Simulation summary

r2SCAN gives Si4C3Ge in #121 (+1% uniaxial strain along [110]) (remark: without LO-TO splitting) a maximum zone-center phonon frequency (no LO-TO splitting) of 728 cm⁻¹.
HSEsol predicts that lanthanum nickel oxide (LaNiO2) in #123 (-0.8% biaxial strain in the (001) plane) (remark: doubtful; without LO-TO splitting) has a maximum zone-center phonon frequency (no LO-TO splitting) of 599 cm⁻¹.
PBEsol gives BaPdInZn2 intermetallic in #107 (remark: without LO-TO splitting) a maximum zone-center phonon frequency (no LO-TO splitting) of 180 cm⁻¹.
MEAM (force field) predicts that D03-ordered Fe3Al (+2.4% biaxial strain in the (111) plane) (remark: without LO-TO splitting) has a maximum zone-center phonon frequency (no LO-TO splitting) of 350 cm⁻¹.
HSE06+D3(BJ) gives CdI2-type TiTe2 (+3% shear strain between [1-100] and [11-20]) (remark: without LO-TO splitting) a maximum zone-center phonon frequency (no LO-TO splitting) of 314 cm⁻¹.
r2SCAN predicts that strontium gadolinium oxide (SrGdO4) in #8 (on the lattice of SrLaO4) (remark: doubtful: the cells may be in different spin or electronic states, so their differences needn't come from the stated change; without LO-TO splitting) has a maximum zone-center phonon frequency (no LO-TO splitting) of 1168 cm⁻¹.
r2SCAN predicts that wurtzite MgTe in #186 (-1.5% biaxial strain in the (0001) plane) (remark: without LO-TO splitting) has a maximum zone-center phonon frequency (no LO-TO splitting) of 273 cm⁻¹.
PET-OMat-S (machine-learned potential) gives manganese silicide (Mn5Si) in #65 (remark: without LO-TO splitting) a maximum zone-center phonon frequency (no LO-TO splitting) of 368 cm⁻¹.